When Mg4Rh2GaSi (P-6m2, #187) is calculated with r2SCAN, the permittivity at 633 nm (ε1) is -0.54 and the permittivity at 633 nm (ε2) is 17. When LaY15Sc4 (P4/mmm, #123) is calculated with r2SCAN, the electrons per atom (filled shells, La 5d) is 2.6, the band centre from the Fermi level (filled shells, La 5d) is -1.09 eV, the electrons per atom (filled shells, La 4f) is 0.1, the band centre from the Fermi level (filled shells, La 4f) is -0.60 eV, the electrons per atom (filled shells, Y 4d) is 2.1 and the band centre from the Fermi level (filled shells, Y 4d) is -0.99 eV.